DFT results

| Compound | System | Theory | Remark | Si 2p binding energy shift relative to the average inside the Si layer [eV] |
|---|---|---|---|---|
| model 3 of the SiO2/Si(001) interface | Si atom (bonded to 1 O at 1.66 Å and 3 Si at 2.36 to 2.41 Å; 0.8 Å into the Si from the interface) in a stack | HSE06 ΔSCF | atoms' shifts narrowly missed their lab check; one small model of the interface; the frozen core made Si's shifts 12% too large in test molecules | 0.99 |